With PET-OMat-S (machine-learned potential), we obtain for a neutral Zr-on-Pb antisite in Hf2ZrMoPb2 (C2/m) (36-atom cell, from the pure elements) a defect formation enthalpy ΔHf of 1.1 eV. With SevenNet-0 (machine-learned potential), we obtain for neutral V_O (site 1 of 4) in ordered Ge₀.₅Si₀.₅O₂ (P2₁) (24-atom cell, from the pure elements) a defect formation enthalpy ΔHf of 5.2 eV. With DFT (PBEsol), we obtain for a neutral H interstitial in MgCdZnO3 (Cm) (under +1% of biaxial strain in the (11-20) plane, 24-atom cell, from the pure elements) a defect formation enthalpy ΔHf of 1.1 eV. With rVV10, we obtain for neutral Taᵢ in Hf₃TaSe₇Te (P3m1) (36-atom cell, from the pure elements) a defect formation enthalpy ΔHf of 1.7 eV. With SevenNet-0 (machine-learned potential), we obtain for a neutral Cl vacancy in CsICl2 (R-3m) (32-atom cell, from the pure elements) (remark: doubtful: it relaxed to a cell whose proportions differ from the given one's by over 8%) a defect formation enthalpy ΔHf of 1.3 eV. Calculations on neutral Cᵢ in AgAl₃ (P4/mmm) (under -1% of biaxial strain in the (001) plane, 32-atom cell, Ag-rich) with RPBE (remark: doubtful: it includes the strain energy of another functional's geometry) yield a defect formation enthalpy ΔHf of 1.6 eV. With PET-OMAD-S (machine-learned potential), we obtain for neutral V_Ge in a sheet of GeIn₂Te₄ (28-atom cell, from the pure elements) a defect formation enthalpy ΔHf of 1.0 eV. With DFT (PBEsol), we obtain for neutral V_B in MgB₂TiO₆ (R-3) (40-atom cell, from the pure elements) a defect formation enthalpy ΔHf of 10.5 eV. Calculations on a neutral Sn-on-Si antisite (site 2 of 2) in SnGe3Si2N8 (Pm) (28-atom cell, from the pure elements) with MACE-MPA-0 (machine-learned potential) yield a defect formation enthalpy ΔHf of 4.1 eV. With PET-OMAD-S (machine-learned potential), we obtain for neutral C_Si in 3C-carborundum (54-atom cell, C-rich) a defect formation enthalpy ΔHf of 3.1 eV. Calculations on neutral Ge_Si in SnSi₂Ge₃ (I-4m2) (30-atom cell, from the pure elements) with DFT (PBEsol) yield a defect formation enthalpy ΔHf of -0.1 eV. With SevenNet-l3i5 (machine-learned potential), we obtain for neutral V_S (next to 3 Hg and 1 Zn) in ordered Mg₀.₂Hg₀.₂Zn₀.₆S (Cm) (30-atom cell, from the pure elements) a defect formation enthalpy ΔHf of 1.0 eV. Calculations on neutral V_N (site 5 of 6) in ordered In₀.₅Al₀.₅N (P3m1) (36-atom cell, from the pure elements) with PET-OMat-S (machine-learned potential) yield a defect formation enthalpy ΔHf of 1.2 eV. With SevenNet-0 (machine-learned potential), we obtain for neutral V_Cu (4-fold site) in Cu₃In₂AlO₆ (C2/m) (36-atom cell, from the pure elements) a defect formation enthalpy ΔHf of 0.9 eV. Calculations on a neutral Cl vacancy in Na3Cl2I (P-3m1) (24-atom cell, from the pure elements) with DFT (PBE) yield a defect formation enthalpy ΔHf of 4.4 eV. With r²SCAN+rVV10, we obtain for neutral Mg_Cu in MgCuAl₂ (Cmcm) (32-atom cell, from the pure elements) (remark: doubtful: it includes the strain energy of another functional's geometry) a defect formation enthalpy ΔHf of 1.9 eV. With DFT (PBEsol), we obtain for a neutral Ge-on-Zn antisite in Zn4GeSiO8 (I-4) (28-atom cell, from the pure elements) a defect formation enthalpy ΔHf of 1.9 eV. Calculations on neutral In_Sc in ordered Sc₀.₅In₀.₅N (R-3m) (28-atom cell, from the pure elements) with DFT-LDA (remark: doubtful: it includes the strain energy of another functional's geometry) yield a defect formation enthalpy ΔHf of 4.8 eV. With r2SCAN meta-GGA, we obtain for neutral V_Si in YTiSi (P4/nmm) (24-atom cell, from the pure elements) (remark: doubtful: it includes the strain energy of another functional's geometry) a defect formation enthalpy ΔHf of 3.4 eV. With DFT (PBE), we obtain for neutral Oᵢ in ordered PbHf₀.₅Ti₀.₅O₃ (P4mm) (30-atom cell, from the pure elements) a defect formation enthalpy ΔHf of 1.4 eV. With MACE-MPA-0+D3(BJ) (machine-learned potential), we obtain for neutral V_Sc in ScBiO₂Te (Fmm2) (under -2% of biaxial strain in the (110) plane (on the ordered crystal's own axes), 25-atom cell, from the pure elements) a defect formation enthalpy ΔHf of 6.8 eV. With DFT (PBE), we obtain for neutral Naᵢ in ordered K₀.₂Na₀.₈Cl (C2/m) (30-atom cell, from the pure elements) (remark: doubtful: it relaxed to a cell whose proportions differ from the given one's by over 8%) a defect formation enthalpy ΔHf of 2.3 eV. With WC, we obtain for a neutral Sc-on-Al antisite in Sc2AlN3 (P21/m) (24-atom cell, from the pure elements) (remark: doubtful: it includes the strain energy of another functional's geometry) a defect formation enthalpy ΔHf of -2.0 eV. With RPBE, we obtain for neutral Biᵢ in cubic platinum dibismuthide (24-atom cell, Bi-rich) (remark: doubtful: it includes the strain energy of another functional's geometry) a defect formation enthalpy ΔHf of 4.5 eV. Calculations on neutral V_C (site 2 of 4) in ordered Sn₀.₂₅Si₁.₂₅Ge₀.₅C (P1) (24-atom cell, from the pure elements) with PET-MAD-S 1.6 (machine-learned potential) yield a defect formation enthalpy ΔHf of 2.4 eV. Calculations on neutral V_N (site 2 of 6) in In₂AlN₃ (P3m1) (48-atom cell, from the pure elements) with DFT-LDA (remark: doubtful: it includes the strain energy of another functional's geometry) yield a defect formation enthalpy ΔHf of 3.7 eV. Calculations on neutral Sb_Pt in pyrite-type platinum diantimonide (Pa-3) (48-atom cell, Sb-rich) with PET-OMat-S (machine-learned potential) yield a defect formation enthalpy ΔHf of 0.9 eV. Calculations on neutral S_Se (next to 3 Nb) in NbSn₂S₄Se₂ (P3m1) (36-atom cell, from the pure elements) with optB86b-vdW (remark: doubtful: it includes the strain energy of another functional's geometry) yield a defect formation enthalpy ΔHf of -0.4 eV. With DFT (PBEsol), we obtain for neutral V_N (next to 4 Ga and 2 Sc) in ordered Sc₀.₇₅Ga₀.₂₅N (P4/mmm) (32-atom cell, from the pure elements) a defect formation enthalpy ΔHf of 1.9 eV. Calculations on neutral V_Al (site 5 of 6) in Al₆PAs₂Sb₃ (Pm) (48-atom cell, from the pure elements) with LAK (remark: doubtful: it includes the strain energy of another functional's geometry) yield a defect formation enthalpy ΔHf of 2.0 eV. With DFT (PBEsol), we obtain for neutral V_Y in YTaW₄ (F-43m) (24-atom cell, from the pure elements) a defect formation enthalpy ΔHf of 5.5 eV. With DFT (PBE), we obtain for neutral V_Si (site 2 of 4) in ordered Si₀.₅Ge₀.₅ (Pm) (32-atom cell, Ge-rich) a defect formation enthalpy ΔHf of 2.5 eV.